Computed values

formula & symmetry & case & functional & surface energy [J/m²] & experiment \\
\hline
HfAgCsTe$_3$ & P2$_1$/m, monoclinic & (010) surface & r²SCAN+rVV10 & 0.44 & - \\
Cu3Be8Al & R3m & (0001) surface & r2SCAN & 1.98 & - \\
RhAl2 & Fm-3m & (311) surface & r2SCAN & 1.51 & - \\
Zn(NO$_3$)$_2$ (zinc(II) nitrate) & Pa-3, cubic & (110) surface & r2SCAN & 0.29 & - \\
Rh$_2$Ni$_9$O$_{12}$ & C2/m, monoclinic & (111) surface & r²SCAN+U & 1.80 & - \\
SnZnAg$_2$Te$_2$S$_2$ & Fmm2, orthorhombic & (111) surface & r²SCAN+rVV10 & 0.45 & - \\
Bi3ScO6 & R-3 & (10-11) surface & r2SCAN & 0.48 & - \\
Al$_2$GaScCa$_4$O$_{10}$ & P2$_1$/c, monoclinic & (110) surface & r2SCAN & 1.39 & - \\
Ge3AsTe4 & Imm2 & (110) surface & r²SCAN+rVV10 & 0.28 & - \\
NaBr (sodium bromide) & F-43m, cubic & (210) surface & r²SCAN+rVV10 & 0.28 & NaBr (Fm-3m): surface energy 0.178 J/m² ((001) face, extrapolated to 0 K, cleavage or contact angle) \\
Sn$_4$In$_8$Zn$_3$MoSb$_{15}$Se & Cm, monoclinic & (10-1) surface & r²SCAN+rVV10 & 0.56 & - \\
Be$_3$ZnSe$_4$ & Pmn2$_1$, orthorhombic & (010) surface & r2SCAN & 0.46 & - \\
Al2V3O8 & P43212 & (102) surface & r2SCAN & 1.36 & - \\
Al$_4$C$_3$ (aluminium carbide) & R-3c, rhombohedral & (0001) surface & r2SCAN & 0.85 & - \\
Al$_2$GaP$_3$ & Cmc2$_1$, orthorhombic & (010) surface & r2SCAN & 0.88 & - \\
ZnNi$_4$Zr & F-43m, cubic & (110) surface, spin-paired calculation & r2SCAN & 2.27 & - \\